Computed values

Compound & Case & Method & Remark & E$_{stored}$ (relaxed defects, E$_{PKA}$ = 29.7 eV) [eV] \\
\hline
Si2N2O & recoiling N atom, sinoite structure, axes c < b < a, bonded to 3 Si, 200-atom cell at 0 K, kicked along [0.71 -0.33 1], 32° from pointing at a bonded neighbour, on a line that passes 0.9 Å from the Si atom 1.4 Å ahead & r2SCAN molecular dynamics & not checked against measurements & 9.92 \\